When O vacancy near the amorphous HfO2/amorphous In3GaZn2O8 interface (d = 0.4 Å from interface 1 into a-HfO2, first shell 2 Hf / 1 In / 1 Zn) is calculated with HSE06 (remark: one site in one model; one charge is only metastable; includes a wider rearrangement of the stack; not converged with the cell's size; a lower structure may be missing; this method missed its lab check; includes rebonding), the vertical defect level above the valence band edge of amorphous In3GaZn2O8, charge state +1 to +2 is 0.63 eV, the lattice relaxation energy following the vertical +1 → +2 transition is 1.88 eV and the mass-weighted atomic displacement on charge capture or emission, ΔQ (+2/+1) is 29.0 amu^½ Å.